DFT results

Task: estimate the ωB97M-V/SMD//B3LYP-D4 with no outer waters result for aqueous [Fe(C3H4N2)2(OH)(H2O)3]²⁺ (octahedral, sextet, ligand bound by 2 ring N, protonated at ring N ×2; ligand, in any protonation state: imidazole).
Answer: intrinsic atomic orbital charge on Fe 1.87 e, mean intrinsic atomic orbital charge per imidazole ligand 0.19 e, mean intrinsic atomic orbital charge per water ligand 0.11 e, intrinsic atomic orbital charge on the hydroxide ligand -0.57 e, intrinsic atomic orbital charge on the most positive H 0.440 e and spin population on Fe 4.29